MgNi2Ga (P4_2/mmc)
functional: r²SCAN+rVV10
formation energy: -0.3 eV per atom

Fr2PtF5 (P4/mmm)
functional: PET-MAD-S 1.6 (machine-learned potential)
formation energy: -2.4 eV per atom

NaBaHgBi (F-43m)
functional: r²SCAN
formation energy: -0.7 eV per atom

BeCu2SnTe4 (I-4)
functional: r²SCAN
formation energy: -0.2 eV per atom

Mn2Co4AlGe (R-3m)
functional: r²SCAN
formation energy: -0.4 eV per atom

Ta2Co3Al (P4/mmm)
functional: GGA-PBEsol
formation energy: -0.3 eV per atom

ZrTiVTe6 (Cm)
functional: MS-B86bl
remark: not the ground state; doubtful: it includes the strain energy of another functional's geometry
formation energy: -0.7 eV per atom

NaMnSb2 (P4/nmm)
functional: HSE
remark: doubtful: it includes the strain energy of another functional's geometry
formation energy: -0.2 eV per atom

TaFeAgO6 (P312)
functional: GGA-PBEsol
formation energy: -1.5 eV per atom

La2AuHgSi2 (P-6m2)
functional: HSE
remark: doubtful: it includes the strain energy of another functional's geometry
formation energy: -0.8 eV per atom

MgCdSe2 (P3m1)
functional: PET-MAD-S 1.6 (machine-learned potential)
formation energy: -1.1 eV per atom

TaAu2 (P6/mmm)
functional: MACE-MPA-0 (machine-learned potential)
formation energy: 0.0 eV per atom

NiRhAl4 (P3m1)
functional: GGA-PBEsol
formation energy: -0.4 eV per atom

HfTi3P2 (I4mm)
functional: AM05
remark: doubtful: it includes the strain energy of another functional's geometry
formation energy: -1.2 eV per atom

Ba2Al3GaSe8 (Pm)
functional: N12
formation energy: -1.2 eV per atom

AgInSe2 (P1)
functional: HSE
remark: doubtful: it includes the strain energy of another functional's geometry
formation energy: -0.5 eV per atom
measured: AgInSe2 (I-42d): formation enthalpy -241.8 kJ/mol

Sr5Ga5Si (P-6m2)
functional: r²SCAN
formation energy: -0.5 eV per atom

VFeGa (I4mm)
functional: r²SCAN
formation energy: 0.0 eV per atom

MoNi5 (P-62m)
functional: r²SCAN
formation energy: 0.0 eV per atom

AuCuIn2O2Se2 (P-4m2)
functional: TM
formation energy: -0.6 eV per atom

B5P2AsSb2 (Imm2)
functional: PET-OMAD-S (machine-learned potential)
formation energy: 0.1 eV per atom

Ti6VAl5 (P2/m)
functional: r²SCAN-L
remark: doubtful: it includes the strain energy of another functional's geometry
formation energy: -0.4 eV per atom

Mg2Zn2S3Se (R3m)
functional: DFT-LDA
formation energy: -1.1 eV per atom

PtPdSi2 (P4/mmm)
functional: RPA@r²SCAN
remark: doubtful: it includes the strain energy of another functional's geometry
formation energy: -0.2 eV per atom

Fe7InN2 (P4/mmm)
functional: MACE-MPA-0 (machine-learned potential)
formation energy: 0.0 eV per atom

La2Ni2Au3 (C2/m)
functional: MACE-MPA-0 (machine-learned potential)
formation energy: -0.6 eV per atom

BaGa2PbO6 (R-3)
functional: r²SCAN
formation energy: -2.0 eV per atom

Zr5Rh4Co (P4/mmm)
functional: PET-OMat-S (machine-learned potential)
formation energy: -0.7 eV per atom

Sn3C4Si3 (Imm2)
functional: PET-OMAD-S (machine-learned potential)
formation energy: 0.9 eV per atom

LiAg2TaSe4 (I-4)
functional: PET-MAD-S 1.6 (machine-learned potential)
formation energy: -0.7 eV per atom

Al2S2Se (I4_1md)
functional: r²SCAN
remark: doubtful: it includes the strain energy of another functional's geometry
formation energy: -1.2 eV per atom

PbTa2O6 (Pmma)
functional: GGA-PBEsol
formation energy: -2.6 eV per atom